Calculated properties

## isolated N adatom on clean anatase TiO2(101)
r²SCAN+rVV10 results
distance to the nearest O atom (at its lowest site): 1.26 Å
height above the clean surface's outermost atom (at its lowest site): 0.25 Å
Bader charge (at its lowest site): -0.36 e
magnitude of its Hirshfeld spin moment (at its lowest site): 0.47 μB

## a single Bi adatom on bare MgO(100)
r²SCAN+rVV10 results
distance to the nearest O atom (at the easiest hop's saddle): 3.18 Å
height above the clean surface's outermost atom (at the easiest hop's saddle): 3.08 Å
Bader charge (at the easiest hop's saddle): -0.04 e
magnitude of its Hirshfeld spin moment (at the easiest hop's saddle): 2.62 μB

## single cobalt adatom on the (100) surface of copper with quarter-monolayer oxygen coverage
r²SCAN+rVV10 results
remark: the added element's arrangement is assumed
distance to the nearest O atom (at its lowest site): 1.75 Å
height above the clean surface's outermost atom (at its lowest site): 0.84 Å
Bader charge (at its lowest site): 0.81 e
magnitude of its Hirshfeld spin moment (at its lowest site): 1.98 μB